Task: estimate the ωB97M-V//r²SCAN+rVV10 with a CCSD(T) cluster correction result for the reaction SiH2* → Si* + H2(g) (elimination from an adsorbed fragment; the group's H leaves with one of its own H atoms) bridging neighbouring atoms of two dimers in one row (Si and Si) on otherwise H-covered Si(001)-2×1 (2.36 nm² cell) (remark: not checked against measurements).
Answer: activation barrier 2.13 eV and reverse barrier (from the adsorbed products) 0.77 eV